Calculated properties

We ran DFT-r2SCAN on orthorhombic GePS (space group Pnna, #52) and found that its bulk modulus B0 is 22 GPa.
When cubic PbBi3 (space group Im-3m, #229) is calculated with r2SCAN+rVV10, the bulk modulus B0 is 51 GPa.
When monoclinic Ag4ZnP12 (space group P21/c, #14) is calculated with DFT-r2SCAN, the bulk modulus B0 is 67 GPa.
When cubic MgZr3 (space group Pm-3m, #221) is calculated with DFT-r2SCAN, the bulk modulus B0 is 80 GPa.
We ran DFT-r2SCAN on Mn5Sn7 (space group I4mm) and found that its bulk modulus B0 is 54 GPa.
Experimentally, BaWO4 (I41/a) has a bulk modulus of 57 GPa. When BaWO4 (space group P21/c) is calculated with DFT-r2SCAN, the bulk modulus B0 is 66 GPa.
When tetragonal KOF (space group I4mm, #107) is calculated with r2SCAN+rVV10, the bulk modulus B0 is 30 GPa.
We ran r2SCAN+rVV10 on trigonal W2MoS6 (space group P3m1, #156) and found that its bulk modulus B0 is 59 GPa.
When TlPS4 (space group I-4) is calculated with r2SCAN+rVV10, the bulk modulus B0 is 25 GPa.
We ran DFT-r2SCAN on monoclinic LiPtAsO5 (space group C2/c, #15) and found that its bulk modulus B0 is 89 GPa.
We ran DFT-r2SCAN on MgSnO2F2 (space group Pmmm) and found that its bulk modulus B0 is 146 GPa.
We ran r2SCAN+U on orthorhombic FeTi2NbO8 (space group Amm2, #38) and found that its bulk modulus B0 is 209 GPa.